Simulation summary

reaction Pt(CH3)3Cp(g) + 71/4 O3(g) → Pt(s) + 8 CO2(g) + 21/4 H2(g) + 71/4 O2(g) + 7/4 H2O(g) by rev-vdW-DF2 (remark: this method missed its lab check, putting depositions too far uphill) -> reaction energy from total electronic energies -59.82 eV, ΔG<sub>rxn</sub> (200 °C, each gas at 1 bar) -69.24 eV, ΔG<sub>rxn</sub> (300 °C, each gas at 1 bar) -71.09 eV, ΔG<sub>rxn</sub> (400 °C, each gas at 1 bar) -72.90 eV
MgZn3Se4 in P-43m, Be on Mg's site, an ordered alloy by DD-RSH-CAM (remark: a charge may not be stable; a further charge may be stable) -> most positive stable charge state 2 e, q<sub>min</sub> (lowest stable charge state) 0.00 e
OCH<sub>3</sub>-functionalized α-cristobalite SiO<sub>2</sub>(101) (4.9 groups/nm²), C atom (in C2H6Al; bonded to 3 H and Al; one of 2 alike) of reacted AlMe3 (split into C2H6Al (on O) and C2H6 (with CH3 from the slab, with no bond to the surface)), coverage 0.61 per nm² by r2SCAN ΔSCF on r2SCAN+rVV10 geometries (remark: its lab check passed, but had no case like this; other products may be lower) -> C 1s binding energy (referenced to the vacuum level of the adsorbate-free surface, calibrated to one measured line) 287.61 eV
the aqueous cleavage of the Si-O bond of Si(OSiH3)(OH)2-OSiH3 (a cluster model of SiO2) by H3PO4, 2 further explicit waters, etchant at 1 mol/L, associative path by PBE0-D3(BJ)/SMD//B3LYP-D4 (remark: this method missed its lab check) -> Gibbs free energy of the reactant complex relative to the separated reactants at 25 °C 14.8 kJ mol⁻¹, G(TS1) − G(separated reactants) for Si–O formation at 25 °C 43.9 kJ mol⁻¹, G(first intermediate, adduct) − G(separated reactants) at 25 °C 37.2 kJ mol⁻¹, TS2 free energy referenced to the free reactants (H-transfer step, T = 25 °C) 64.4 kJ mol⁻¹, ΔG of the second intermediate vs. separated reactants (adduct, 25 °C) 60.0 kJ mol⁻¹, Gibbs free energy of the product complex relative to the separated reactants at 25 °C 15.4 kJ mol⁻¹
2H-AlN, defect pair of a C-on-N substitution and a Be-on-Al substitution, charge +1, spin 1/2, about Cs symmetry, nucleus: Al with 4 N at 1.87 to 2.02 Å, 3.0 Å from the atom with the most spin, mean of 2 alike by r2SCAN on HSE06 geometries (remark: this charge is never the stable one; the isotropic part lacks core polarization) -> ²⁷Al isotropic hyperfine coupling constant 34.1 MHz, axial part b of the aluminum-27 hyperfine interaction (A∥ = A<sub>iso</sub> + 2b) 3.75 MHz
thermal ALD of CuAl2 on Al-terminated θ-CuAl2(001) from [Cu(Me-amd)]2, then Al(CH3CH(CH2)CH3)3, doses: 10 Pa for 2 s then 100 Pa for 10 s, with 5 s purges, Me-amd: N,N'-dimethylacetamidinate by a mean-field microkinetic model on r2SCAN+rVV10//rev-vdW-DF2 (worse than guessing on published processes) (remark: this model missed its lab check; growth from the precursor alone may be false; the precursor already loosens a ligand as it lands; the model has no sink for the precursor's carbon, so any that stays limits growth; saturation is unsure, as dense layers rebuild the surface; no growth of CuAl2, with solid AlN favoured; that may be false, as this functional puts deposition too far uphill; the co-reactant alone keeps depositing its own metal) -> net Al atom uptake per ALD cycle at 300 °C 0.057 atoms/nm², net Cu atom uptake per ALD cycle at 300 °C 0.13 atoms/nm²
hexagonal La<sub>2</sub>O<sub>3</sub>, C-on-O substitution, net spin 1 μB at charge +5 and 0 μB at charge +4, in a metastable form at charge +5 by DD-r2SCAN (remark: it has rearranged away from the named sites; one charge is never the lowest (negative U); an unsure charge correction) -> ΔQ (+5/+4) 3.42 amu^½ Å, largest single-atom relaxation between charge states +5 and +4 0.20 angstrom
cubic AlAs in No. 216, As knock-on, bonded to 4 Al, 144-atom cell at 0 K, kicked along [-0.2 -1 -0.57], 29° from pointing at a bonded neighbour, on a line that passes 1.2 Å from the Al atom 2.1 Å ahead by r2SCAN molecular dynamics -> peak kinetic energy of any non-PKA atom (6.91 eV recoil) 2.0 eV, peak kinetic energy of any non-PKA atom (8.29 eV recoil) 2.4 eV, peak kinetic energy of any non-PKA atom (9.95 eV recoil) 2.8 eV, peak kinetic energy of any non-PKA atom (11.9 eV recoil) 3.4 eV, peak kinetic energy of any non-PKA atom (14.3 eV recoil) 4.0 eV, peak kinetic energy of any non-PKA atom (17.2 eV recoil) 4.8 eV
amorphous gallium zinc oxide with an atomic Ga:Zn ratio of 1:1, Ga atom (bonded to 4 O and 1 H; to 4 O without the defect; 1.76 Å from the defect) at interstitial H (charge -1; as H on metal; nearest metals Zn at 1.7 Å, Ga at 1.8 Å, Zn at 2.6 Å, Ga at 2.7 Å and Zn at 2.7 Å) by LAK on r2SCAN geometries (remark: such values missed their lab check; a learned potential made the glass; usually not the lowest form at this charge) -> ⁷¹Ga NMR quadrupolar coupling parameter C_Q -19.3 MHz
a-In–Ga–Zn–O with cation ratio In:Ga:Zn = 2:2:1, O atom (neighbours Ga at 1.83 Å (which has 4 O), Zn at 1.99 Å (4 O), In at 2.18 Å (6 O)), defect-free, quenched sample 8, 1 eV broadening, energy scale calibrated to ZnO's measured peak by r2SCAN with a full core hole (remark: not checked against measurements; a learned potential made the glass) -> oxygen K-edge photoabsorption cross section at peak 1 of 2 0.93 Mb, O K-edge absorption cross section at the 2nd of 2 peaks 0.83 Mb
a-In–Ga–Zn–O with cation ratio In:Ga:Zn = 1:1:2, O atom (bonded to 2 Ga and 1 Zn; 3.85 Å from the defect) at an O vacancy with one H 4.3 Å away (charge -1; as H on metal; the missing O was bonded to 2 In and 2 Zn; the metals nearest to the vacant site are In at 1.7 Å, Zn at 1.9 Å, Zn at 2.0 Å, Zn at 2.6 Å and Zn at 3.3 Å) by r2SCAN (remark: not checked against measurements; a learned potential made the glass; it may ionize in a larger cell; metals trap two of the electrons, and in HSE06 such forms are almost never as stable as charge +1; includes a lasting rearrangement of the glass; without the cell's charged background, about 0.2 eV higher per unit of positive charge; with the core hole its sign may differ) -> initial-state chemical shift of the O 1s binding energy from its mean in the defect-free film -0.28 eV, initial-state ΔBE(O 1s) vs. the same atom without the defect -0.04 eV
α-AlF<sub>3</sub>(01-12), six-coordinated site, reaction Al(py)* + pyridine(g) → Al(py)2* (py = pyridine) at a top Al atom (originally bonded to 6 F), 1.92 nm² cell by rev-vdW-DF2//r2SCAN+rVV10 (remark: not checked against measurements; a state may be metastable) -> ligand-uptake reaction energy -0.50 eV
the gas-phase oxidative addition RhCl(CO)2 + PH3 → RhH(PH2)Cl(CO)2 by ωB97M-V//ωB97X-D3(BJ) -> κ<sub>Eckart</sub> (highest TS, 100 °C) 1, κ<sub>Eckart</sub> (highest TS, 200 °C) 1, κ<sub>Eckart</sub> (highest TS, 300 °C) 1, κ<sub>Eckart</sub> (highest TS, 400 °C) 1
4H-CSi in No. 186, defect pair of a C interstitial and a P-on-C substitution, on the quasi-cubic site of C, net spin 0 μB at charge +3 and 1 μB at charge +2, in a metastable form at charge +3 by HSE06 (remark: it has rearranged away from the named sites; the pair isn't bound at some charges; such energies were too low in their lab check) -> vertical emission energy for radiative capture of an electron by the defect in charge state +3 2.00 eV, vertical absorption energy for exciting a valence band electron to the defect at charge +3 1.14 eV
θ-Al2O3 in C2/m, S migration by the vacancy mechanism, path: the lowest for long-range travel along one line, on O's site, paired with a vacancy of O, charge +2 by HSE06 (remark: not checked against measurements) -> migration energy ΔE<sub>m</sub> 2.25 eV
orthorhombic Sb<sub>2</sub>Se<sub>3</sub>, Ag-on-Sb substitution, on the 4c site with 6 Se neighbours at a mean 2.95 Å by r2SCAN+rVV10 (remark: the spin is unsure) -> number of unpaired electrons (q = +1) 1, Ag local moment for q = +1 (PAW sphere) 0.11 μ_B